[HSE06] rutile SnO2 (P42/mnm), Ga on Sn's site next to In on Sn's site: magnetic moment (q = -1) = 1 Bohr magnetons, magnetic moment (q = -2) = 0 Bohr magnetons
[r²SCAN+U] orthorhombic CoLaB3O7 (Cmme, orthorhombic), (2 2 1) face, outermost layer 2 O, subsurface B: Co magnetic moment (topmost sites, within atomic spheres) = 2.52 Bohr magnetons
[r2SCAN] MgGe0.625Si0.375N2 (Pna2_1, orthorhombic), statistically disordered mixed crystal: enthalpy of mixing = 6.5 meV atom⁻¹, solid-solution interaction parameter W = 0.111 eV per shared site, ρ = 3.98 g cm⁻³, (V − V_Vegard)/V_Vegard = 0.0 %
[HSE06] monoclinic ZrCaSiO5 (C2/c, monoclinic), (1 0 0) face, outermost layer O, subsurface O and CaZrSiO, from the bulk band edges: conduction band minimum below the vacuum level = 1.9 eV